DFT results

HSE06 (partly with r2SCAN force constants) + T-matrix and Boltzmann transport run on 4H-silicon carbide in #186, Nb_Si, 4H polytype, quasi-cubic Si site, q = -1, spin moment 2 μ_B, defect density 1e20 cm⁻³, without phonon-carrier scattering, isotropic average (remark: the same calculation in r2SCAN missed its lab check on dopants that give free carriers; leaves out scattering by the defect's spin or reorientation; rough, as its electronic state depends on the k-points) finished: lattice thermal conductivity at 300 K with defect scattering from the mass difference only = 206 W m⁻¹ K⁻¹
PBEsol (partly with r2SCAN force constants) + T-matrix and Boltzmann transport run on baddeleyite-type hafnia, F_i, defect charge -1, conc. 1E20 cm-3, w/o free-carrier scattering, directional avg. (remark: the same calculation in r2SCAN missed its lab check on dopants that give free carriers; the defect's scattering is probably a little low; the host's anharmonic force constants fit less well than usual) finished: lattice thermal conductivity κ_L at 300 K with the defect modeled as a massless force-constant perturbation = 10.9 W m⁻¹ K⁻¹
HSE06 (partly with r2SCAN force constants) + T-matrix and Boltzmann transport run on cassiterite (stannic oxide), Se_O, neutral, Se relaxed off-center, defect concentration 1 × 10²⁰ cm⁻³, directionally averaged (remark: the same calculation in r2SCAN missed its lab check) finished: lattice thermal conductivity κ_L at 300 K for a boundary mean free path of 20 nm = 9.91 W m⁻¹ K⁻¹, lattice thermal conductivity κ_L at 300 K for a boundary mean free path of 100 nm = 16.8 W m⁻¹ K⁻¹, lattice thermal conductivity κ_L at 300 K for a boundary mean free path of 1000 nm = 25.2 W m⁻¹ K⁻¹
r2SCAN + T-matrix and Boltzmann transport run on wurtzite gallium(III) nitride, Cu_Ga, uncharged, 2 unpaired electrons per defect, mean over crystal directions (remark: this method missed its lab check; leaves out scattering by the defect's spin or reorientation; rough, as its electronic state depends on the k-points) finished: lattice thermal conductivity at 300 K for a defect concentration of 1 × 10¹⁷ cm⁻³ = 240 W m⁻¹ K⁻¹, lattice thermal conductivity at 300 K for a defect concentration of 1 × 10¹⁸ cm⁻³ = 237 W m⁻¹ K⁻¹, κ_L at 300 K with 1 × 10¹⁹ defects/cm³ = 211 W m⁻¹ K⁻¹, lattice thermal conductivity at 300 K for a defect concentration of 1 × 10²⁰ cm⁻³ = 117 W m⁻¹ K⁻¹